r²SCAN gives YScMg2 in No. 166 an average volume per atom of 26 Å³/atom. r²SCAN gives the (211) surface of WMoTc2 in Fm-3m a surface energy γ of 3.0 J m⁻². r2SCAN+U gives K2GaV3O10 in No. 33 an elastic shear modulus of 35 GPa and an elastic modulus (E) of 90 GPa. HSE gives Ag5Mn4Ga5CrTe15 in No. 8 a max. atomic moment of 4.50 Bohr magnetons and an energy of the lowest non-ferromagnetic order relative to the ferromagnetic state of -20 meV per magnetic atom.